DFT results

formula & symmetry & system & method & remark & result \\
\hline
Ge2Y2O5 & P-3m1 & - & GGA-PBE & doubtful: it includes the strain energy of another functional's geometry & ΔE_f -2.13 eV atom⁻¹ \\
La₂CoHfO₆ & #225 & on the lattice of La2CoTiO6 & GGA-PBEsol & - & computed bandgap energy 0.00 eV \\
MoW₂Se₆ & - & nanosheet & PET-OMAD-S (machine-learned potential) & - & average in-plane Young's modulus Y_2D 110.6 N/m \\
TiNbRu₄NiAl₃ & #38 & - & GGA-PBEsol & - & ΔE_f -0.60 eV atom⁻¹ \\
VMnAs & #129 & +1.5% biaxial strain in the (100) plane & GGA-PBE & doubtful: the cells may differ in a second way, such as a distortion that only some of them made, so their differences needn't come from the stated change & N(E) within ~0.2 eV of E_F 1.071 states/eV per atom; spin polarisation near the Fermi level -1.52 %; maximum atom-resolved spin moment 2.534 μ_B \\
CoFe2O4 & Fd-3m & at 5 GPa & rigid-ion Morse (force field) & - & volume per atom 10.0 Å3/atom \\
Nb₂RuAg & #123 & - & MACE-MPA-0 (machine-learned potential) & without LO-TO splitting & highest-frequency Γ mode without LO–TO splitting 159 1/cm \\
ZrSi4C5 & I-4 & - & GGA-PBE & - & volume per atom 11.5 Å3/atom \\